Computed values

DFT-PBEsol predicts that a CdHg2ZnS4(11-20) slab (space group P3m1) (film 6.1 angstroms in thickness) has an electron affinity χ of 4.3 eV.